DFT results

[PBEsol ΔSCF on r2SCAN+rVV10 geometries] NH2-terminated AlN(0001) with NH3 replacing NH2 on one in four of the top Al atoms, O atom (in CO2; bonded to C, and to Al of the surface) of reacted CO2 (turned into CH2NO2 (with NH2 from the slab, on Al)), adsorbed at a surface density of 1.00 × 10¹⁴ per cm² (remark: not checked against measurements; the slab has an unscreened polarization field; other products may be lower): E_B(O 1s) − E_B(O 1s, O bonded to C in CO2 gas) = -5.28 eV
[r2SCAN ΔSCF] amorphous In-Ga oxide (In:Ga = 3:1), O atom (of a hydroxyl; neighbours In at 2.24 Å (which has 6 O), In at 2.40 Å (6 O), In at 2.47 Å (6 O); H at 0.977 Å; 0.98 Å from the defect) at interstitial H (charge +1; as a hydroxyl; nearest metals In at 2.4 Å, In at 2.6 Å, In at 2.6 Å, In at 2.8 Å and In at 2.9 Å) (remark: a learned potential made the glass; without the cell's charged background, about 0.2 eV higher per unit of positive charge): O 1s binding energy relative to the average for oxygen in the defect-free film = 1.31 eV
[HSE06 ΔSCF on r2SCAN+rVV10 geometries] non-crystalline SiO2 carrying 4.1 OH per nm² of surface, O atom (in C12H28HfO4; bonded to C and Hf, and to Si of the surface) of reacted Hf(OiPr)4 (split into C9H21HfO3 (on O) and C3H7O (on Si)), adsorbed at a surface density of 0.34 × 10¹⁴ per cm² (remark: not checked against measurements; one small patch, and a learned potential made the glass; the surface is metastable, as it has a lower form; other products may be lower): core-level O 1s binding-energy shift (relative to O bonded to C and Hf in gaseous Hf(OiPr)4) = 1.69 eV
[HSE06 ΔSCF on r2SCAN geometries] amorphous 4:1:1 indium-gallium-zinc oxide, O atom (of those within 4 Å) whose 1s level changes most at an O vacancy holding one H (charge -1; with two electrons trapped on metals) (remark: not checked against measurements; a learned potential made the glass; without the cell's charged background, about 0.2 eV higher per unit of positive charge; most sites may ionize in a larger cell; some sites aren't minima in HSE06; some sites include a lasting rearrangement of the glass; most sites are probably less stable than at charge +1): avg. ΔBE(O 1s) (3 sites bonded to 4 In, vs. mean O BE of the defect-free film) = -0.37 eV
[PBEsol ΔSCF on r2SCAN+rVV10 geometries] clean (100)-oriented MgO surface, O atom (bonded to C and Al, and to Mg of the surface) of intact adsorbed AlMe2(OiPr), adsorbed at a surface density of 0.71 × 10¹⁴ per cm² (remark: not checked against measurements): ΔE_B(O 1s) relative to gas-phase Al(CH3)2(OiPr) (O bonded to C and Al) = -1.17 eV
[r2SCAN ΔSCF on HSE06 geometries] HfO2/SiO2 on Si(001), O atom (bonded to 1 Si at 1.67 Å and 2 Hf at 2.11 to 2.27 Å; 4.7 Å from the defect's centre; 0.4 Å into the amorphous SiO2 from the SiO2/HfO2 interface nearest the channel's upper face) at an O vacancy (charge +2; 0.5 Å into the amorphous SiO2 from the SiO2/HfO2 interface nearest the channel's upper face) in a stack (remark: atoms' shifts narrowly missed their lab check; one small model of the interface; includes a wider rearrangement of the stack; the defect has rebonded away from its first site; a final state kept from drawing electrons into an empty level; not converged with the cell's size): ΔBE of O 1s (reference: mean line inside the a-SiO2 on top of the channel, defect absent) = 0.00 eV
[HSE06 ΔSCF] SiO2 on Si(111), O atom (bonded to 1 H at 0.99 Å and 2 Si at 1.75 to 1.86 Å; bonded to the added H; 0.9 Å into the amorphous SiO2 from the interface) at interstitial H (charge +1; 1.4 Å into the amorphous SiO2 from the interface) in a stack (remark: atoms' shifts narrowly missed their lab check; one small model of the interface): ΔE_B(O 1s) referenced to the average line position inside the a-SiO2 layer without the defect = 2.19 eV
[r2SCAN ΔSCF] amorphous 1:3:2 indium-gallium-zinc oxide, O atom (of a hydroxyl; neighbours Zn at 1.94 Å (which has 5 O), In at 2.13 Å (4 O); H at 0.977 Å; 0.98 Å from the defect) at interstitial H (charge -1; as a hydroxyl; nearest metals Zn at 2.3 Å, Zn at 2.4 Å, Ga at 2.6 Å, In at 2.6 Å and In at 3.0 Å) (remark: a learned potential made the glass; metals trap two of the electrons, and in HSE06 such forms are almost never as stable as charge +1; without the cell's charged background, about 0.2 eV higher per unit of positive charge): O 1s binding energy relative to the average for oxygen in the defect-free film = 0.24 eV